DFT results

[HSEsol] Cs2AgScBr6 (Fm-3m): volume per atom = 32.3 Å3/atom
[DFT (r2SCAN)] ZrRh (Cmcm), (010) surface: surface formation energy = 1.67 J m-2